{"formula": "monoclinic Hg2AuTe2F", "sg": "Pm, no. 6", "xc": "r2SCAN+D4", "calculated energy gap [eV]": 1.32}
{"formula": "orthorhombic NaCrO4", "sg": "Cmcm, no. 63", "xc": "HSE", "calculated energy gap [eV]": 2.02}
{"formula": "monoclinic Na3AsF6", "sg": "C2/m, no. 12", "case": "compare: mixture", "xc": "RPBE", "volume V from the Hammer–Hansen–Nørskov functional (RPBE) [A^3/atom]": 17.42, "ΔEf (RPBE) [eV/atom]": -2.408}
{"formula": "BaCo2O3(CO3)", "sg": "P1", "xc": "r2SCAN+U", "V/N [A^3/atom]": 12.4}